Compound  Symmetry  System  Method  Remark  Hole capture barrier from Marcus theory (initial charge state -1) [eV]
α-quartz O$_{2}$Si  P3$_{2}$21, #154  Al–Ge complex ($\mathrm{Al_{Si}}$–$\mathrm{Ge_{Si}}$), total magnetic moment 1 μB for q = 0 and 0 μB for q = -1  DD-r²SCAN  such barriers missed their lab check, and real ones can be far lower  0.36